Simulation summary

PET-OMat-S (machine-learned potential) gives 2H-Si0.5Ge0.5 an atomic volume of 21.9 Å³/atom.